First-principles data

compound & symmetry & case & theory & remark & result \\
\hline
ScNbIr2Sb2 & Pmn21 & (010) surface, outermost layer ScSb, subsurface Ir & DFT-r2SCAN & - & computed E_gap at the surface 0.20 eV \\
Ba2LaTaO6 & P21/c & Ti on Ta's site & DFT-HSE06 & - & double acceptor level (-/2-) above Ev 4.72 eV; double acceptor level (-/2-) below Ec 0.37 eV \\
AgCr2S4 & Fd-3m & neutral Cr vacancy (VCr), Cr-rich & DFT-r2SCAN & - & E_form 5.06 eV \\
beta-Si3N4 & - & B–O defect pair (B_Si–O_i) & DFT-HSE06 & B_Si–O_i(+1) can rearrange into a lower defect; B_Si–O_i can rearrange into a lower defect; shallow levels aren't counted & highest stable charge state 1 e \\
InGaZnO4 & P2/m & N–vacancy defect pair (NO–VIn), ordered mixed crystal & DFT-r2SCAN & the host may rearrange around v_In(0) & binding energy of the complex for N_O^{0} + V_In^{0} → (N_O–V_In)^{0} (positive = bound) 3.08 eV \\
melilite-type Sr2MgSi2O7 & - & (100) surface, outermost layer O, subsurface Sr, from the bulk band edges & DFT-r2SCAN & - & E_vac − E_VBM 7.35 eV \\
Mg2SiO4 & Fd-3m & (110) surface, outermost layer half a layer of MgO2, subsurface MgSiO2 & DFT-r2SCAN & - & energy of occupied surface states above the valence band maximum 0.78 eV; energy of the lowest unoccupied surface state below the CBM 0.95 eV; isotropic part of the surface stress tensor (positive for tension) -2.4 N/m \\
SnGe3O8 & Immm & Al on Sn's site & r²SCAN with HSE06 band edges & further charges may be stable & acceptor level (0/-) above Ev 0.98 eV; acceptor level (0/-) below Ec 2.30 eV \\